AgAl₅(10-10) in #164, 12.4 Å thin film by LDA => computed band gap Eg 0.00 eV
Pb₄CdS₃Se₂(11-20) in #160, 8.3 Å thin film by HISS => computed band gap Eg 2.39 eV
In6TeS2Se3 in Cm by HISS => computed band gap Eg 1.59 eV
FeTa2S6 in Cm by MS2 => computed band gap Eg 1.31 eV